First-principles data

InAg2YO4 (P-3m1)
functional: r²SCAN
rms displacement along one axis at 0 K (Ag): 0.048 Å
rms displacement along one axis at 0 K (Y): 0.038 Å
rms displacement along one axis at 0 K (In): 0.034 Å
rms displacement along one axis at 0 K (O): 0.055 Å

V2MgO4 (Cm)
functional: r2SCAN+U
rms displacement along one axis at 0 K (Mg): 0.048 Å
rms displacement along one axis at 0 K (V): 0.038 Å
rms displacement along one axis at 0 K (O): 0.053 Å

zinc-blende InAs (F-43m)
functional: r2SCAN+rVV10
rms displacement along one axis at 0 K (In): 0.042 Å
rms displacement along one axis at 0 K (As): 0.043 Å

ZnSr2AsP (Cmc21)
functional: r2SCAN+rVV10
rms displacement along one axis at 0 K (Sr): 0.043 Å
rms displacement along one axis at 0 K (Zn): 0.050 Å
rms displacement along one axis at 0 K (As): 0.042 Å
rms displacement along one axis at 0 K (P): 0.052 Å

Ir4Ca3Ge4 (I-43m)
functional: r²SCAN
rms displacement along one axis at 0 K (Ca): 0.062 Å
rms displacement along one axis at 0 K (Ir): 0.030 Å
rms displacement along one axis at 0 K (Ge): 0.040 Å

half-Heusler IrTiAs (F-43m)
functional: r²SCAN
rms displacement along one axis at 0 K (Ti): 0.038 Å
rms displacement along one axis at 0 K (Ir): 0.028 Å
rms displacement along one axis at 0 K (As): 0.036 Å

Sr10MgRu4O20 (I4/m)
functional: r²SCAN
rms displacement along one axis at 0 K (Sr): 0.040 Å
rms displacement along one axis at 0 K (Mg): 0.047 Å
rms displacement along one axis at 0 K (Ru): 0.029 Å
rms displacement along one axis at 0 K (O): 0.060 Å

TlMnF4 (C2/c)
functional: r2SCAN+U
rms displacement along one axis at 0 K (Tl): 0.046 Å
rms displacement along one axis at 0 K (Mn): 0.042 Å
rms displacement along one axis at 0 K (F): 0.071 Å

VScLa2O6 (P21/c)
functional: r2SCAN+U
rms displacement along one axis at 0 K (La): 0.034 Å
rms displacement along one axis at 0 K (Sc): 0.038 Å
rms displacement along one axis at 0 K (V): 0.036 Å
rms displacement along one axis at 0 K (O): 0.058 Å

GdInO3 (Pnma)
functional: r²SCAN
rms displacement along one axis at 0 K (Gd): 0.033 Å
rms displacement along one axis at 0 K (In): 0.032 Å
rms displacement along one axis at 0 K (O): 0.059 Å

Ti2MnSr3O9 (P-3m1)
functional: r2SCAN+U
rms displacement along one axis at 0 K (Sr): 0.040 Å
rms displacement along one axis at 0 K (Mn): 0.033 Å
rms displacement along one axis at 0 K (Ti): 0.037 Å
rms displacement along one axis at 0 K (O): 0.058 Å

PtP2 (Pnnm)
functional: r²SCAN
rms displacement along one axis at 0 K (Pt): 0.025 Å
rms displacement along one axis at 0 K (P): 0.040 Å

Ga12FeY4 (Im-3m)
functional: r²SCAN
rms displacement along one axis at 0 K (Y): 0.039 Å
rms displacement along one axis at 0 K (Fe): 0.043 Å
rms displacement along one axis at 0 K (Ga): 0.045 Å

GaPd2Hf2Sb (I-42d)
functional: r²SCAN
rms displacement along one axis at 0 K (Hf): 0.030 Å
rms displacement along one axis at 0 K (Pd): 0.034 Å
rms displacement along one axis at 0 K (Ga): 0.041 Å
rms displacement along one axis at 0 K (Sb): 0.033 Å

BaCdSbF (P4/nmm)
functional: r2SCAN+rVV10
rms displacement along one axis at 0 K (Ba): 0.040 Å
rms displacement along one axis at 0 K (Cd): 0.045 Å
rms displacement along one axis at 0 K (Sb): 0.041 Å
rms displacement along one axis at 0 K (F): 0.068 Å

IrCrZnO6 (P42nm)
functional: r²SCAN
rms displacement along one axis at 0 K (Zn): 0.040 Å
rms displacement along one axis at 0 K (Cr): 0.037 Å
rms displacement along one axis at 0 K (Ir): 0.025 Å
rms displacement along one axis at 0 K (O): 0.053 Å

BaZnBe2B2O6F2 (P-3)
functional: r²SCAN
rms displacement along one axis at 0 K (Ba): 0.037 Å
rms displacement along one axis at 0 K (Zn): 0.041 Å
rms displacement along one axis at 0 K (Be): 0.058 Å
rms displacement along one axis at 0 K (B): 0.051 Å
rms displacement along one axis at 0 K (O): 0.055 Å
rms displacement along one axis at 0 K (F): 0.059 Å

Cr2MgS4 (Fd-3m)
functional: r²SCAN
rms displacement along one axis at 0 K (Mg): 0.056 Å
rms displacement along one axis at 0 K (Cr): 0.041 Å
rms displacement along one axis at 0 K (S): 0.049 Å

AgSr2SbO6 (P21/c)
functional: r²SCAN
rms displacement along one axis at 0 K (Ag): 0.033 Å
rms displacement along one axis at 0 K (Sr): 0.041 Å
rms displacement along one axis at 0 K (Sb): 0.030 Å
rms displacement along one axis at 0 K (O): 0.059 Å

GaV3C2 (P63/mmc)
functional: r²SCAN
rms displacement along one axis at 0 K (V): 0.036 Å
rms displacement along one axis at 0 K (Ga): 0.041 Å
rms displacement along one axis at 0 K (C): 0.049 Å

YNi2SbO6 (R3)
functional: r2SCAN+U
rms displacement along one axis at 0 K (Y): 0.035 Å
rms displacement along one axis at 0 K (Ni): 0.039 Å
rms displacement along one axis at 0 K (Sb): 0.028 Å
rms displacement along one axis at 0 K (O): 0.053 Å

scheelite-type MoEuO4
functional: r²SCAN
rms displacement along one axis at 0 K (Eu): 0.034 Å
rms displacement along one axis at 0 K (Mo): 0.035 Å
rms displacement along one axis at 0 K (O): 0.062 Å

PdNi7Si8 (P-1)
functional: r²SCAN
rms displacement along one axis at 0 K (Ni): 0.040 Å
rms displacement along one axis at 0 K (Pd): 0.034 Å
rms displacement along one axis at 0 K (Si): 0.047 Å

Cr2AlC (R3m)
functional: r²SCAN
rms displacement along one axis at 0 K (Cr): 0.036 Å
rms displacement along one axis at 0 K (Al): 0.049 Å
rms displacement along one axis at 0 K (C): 0.051 Å

AgCs2Cl3 (Pnma)
functional: r2SCAN+rVV10
rms displacement along one axis at 0 K (Cs): 0.050 Å
rms displacement along one axis at 0 K (Ag): 0.056 Å
rms displacement along one axis at 0 K (Cl): 0.067 Å

PbSeO4 (P21/c)
functional: r²SCAN
rms displacement along one axis at 0 K (Pb): 0.038 Å
rms displacement along one axis at 0 K (Se): 0.039 Å
rms displacement along one axis at 0 K (O): 0.069 Å

BaTe3 (P-421m)
functional: r2SCAN+rVV10
rms displacement along one axis at 0 K (Ba): 0.045 Å
rms displacement along one axis at 0 K (Te): 0.043 Å

NiSiTe (Pca21)
functional: r²SCAN
rms displacement along one axis at 0 K (Ni): 0.039 Å
rms displacement along one axis at 0 K (Si): 0.051 Å
rms displacement along one axis at 0 K (Te): 0.033 Å

Li4Ca(BO3)2 (Pnnm)
functional: r²SCAN
rms displacement along one axis at 0 K (Li): 0.083 Å
rms displacement along one axis at 0 K (Ca): 0.048 Å
rms displacement along one axis at 0 K (B): 0.054 Å
rms displacement along one axis at 0 K (O): 0.059 Å

YBi2O4Cl (P4/mmm)
functional: r²SCAN
rms displacement along one axis at 0 K (Y): 0.036 Å
rms displacement along one axis at 0 K (Bi): 0.030 Å
rms displacement along one axis at 0 K (O): 0.056 Å
rms displacement along one axis at 0 K (Cl): 0.065 Å

SnAu (Pnma)
functional: r²SCAN
rms displacement along one axis at 0 K (Au): 0.039 Å
rms displacement along one axis at 0 K (Sn): 0.044 Å

matsubaraite (Ti5Sr4Si4O22) (C2/m)
functional: r²SCAN
rms displacement along one axis at 0 K (Sr): 0.041 Å
rms displacement along one axis at 0 K (Ti): 0.040 Å
rms displacement along one axis at 0 K (Si): 0.040 Å
rms displacement along one axis at 0 K (O): 0.056 Å